When orthorhombic SnLa$_{3}$Si (Cmcm) is calculated with r2SCAN+rVV10, the net magnetic moment μ is 0.00 μB/atom.
We ran rev-vdW-DF2 on AsTe2 (P-3m1) and found that its net magnetic moment μ is 0.00 μB/atom.
When zinc-blende CdS is calculated with HSEsol, the net magnetic moment μ is 0.00 μB/atom.
We ran r2SCAN meta-GGA on orthorhombic CrCuTeO$_{6}$ (Pnn2) and found that its net magnetic moment μ is 0.11 μB/atom.
We ran r2SCANh on Ba2CuTeO6 (I4/mmm) and found that its net magnetic moment μ is 0.00 μB/atom.
We ran r2SCAN0 on monoclinic Ga$_{2}$Sr$_{3}$O$_{6}$ (P2$_{1}$/c) and found that its net magnetic moment μ is 0.00 μB/atom.
When tetragonal Ag$_{2}$CaGeSe$_{4}$ (P$\bar{4}$2m) is calculated with r2SCAN meta-GGA, the net magnetic moment μ is 0.00 μB/atom.
We ran r2SCAN+U on triclinic V$_{3}$CrO$_{6}$ (P1) (remark: the magnetic order is undecided) and found that its net magnetic moment μ is 0.00 μB/atom.
When orthorhombic Ca$_{4}$NH$_{5}$ (Immm) is calculated with r2SCAN+rVV10, the net magnetic moment μ is 0.00 μB/atom.
When triclinic MoVCrO$_{7}$ (P$\bar{1}$) is calculated with HSE06 hybrid DFT, the net magnetic moment μ is 0.00 μB/atom.
We ran r2SCAN+U on Pb2Ti3O8 (C2/m) and found that its net magnetic moment μ is 0.00 μB/atom.
We ran r2SCAN+rVV10 on monoclinic CuNaS$_{2}$ (P2$_{1}$/c) and found that its net magnetic moment μ is 0.00 μB/atom.